Task: estimate the r2SCAN meta-GGA result for a Zn atom (bonded to 4 O; 3.54 Å from the defect) at interstitial H (charge -1; as a hydroxyl; nearest metals Zn at 2.4 Å, In at 2.6 Å, In at 2.6 Å, In at 2.9 Å and Zn at 3.2 Å) in a-InGaZnO4 at a low density of 4.75 g/cm³ (remark: such values missed their lab check; a learned potential made the glass; it may ionize in a larger cell; metals trap two of the electrons, and in HSE06 such forms are almost never as stable as charge +1).
Answer: ⁶⁷Zn quadrupolar coupling constant C_Q -21.0 MHz and η (EFG) 0.76